[HSE06] unsaturated Ga bond with As_2O back-bonds near the interface of Al2O3 on cation-terminated In0.5Ga0.5As(001), 0.5 Å into the In0.5Ga0.5As from interface 2, the lower cation-terminated (001) face of In0.5Ga0.5As against Al2O3, total charge 0, reaction: among the atoms of Ga-H + H′2, a step that breaks In-H and H-H and forms Ga-H, In-O and H-H (remark: one path at one site in one model; not checked against measurements): final-state energy relative to the isolated neutral passivated site and gas-phase H2 = 0.25 eV